DFT results

When GaB6P7 (space group R3m) is calculated with PBE (remark: doubtful: it includes the strain energy of another functional's geometry), the energy of formation is -0.31 eV per atom.
We ran PBE+D3(BJ) on TaPt3S6Se2 (space group P2/m) (-2% biaxial strain in the (100) plane) and found that its volume is 18.7 Å³ per atom.
When ordered Sc0.25Ga0.25Al0.5N (space group Pm) (under biaxial strain of -1.6% in the (001) plane) is calculated with PBE, the lattice constant a is 5.117 Å, the lattice constant b is 3.192 Å, the lattice constant c is 5.708 Å, the density is 4.002 g/cm³, the mean distance to the nearest neighbour is 1.919 Å and the shortest distance from Sc to its first shell of neighbours is 2.019 Å.
We ran MACE-MPA-0 (machine-learned potential) on TiMo3N4 (space group P2/m) and found that its lowest optical phonon at the zone centre (negative if imaginary) is 50.94 cm⁻¹.